We ran PET-OMAD-S+D3(BJ) (machine-learned potential) on orthorhombic Mg2Zn2SSe3 (Fmm2, No. 42) (3/3 superlattice) and found that its volume is 22.6 Å³/atom.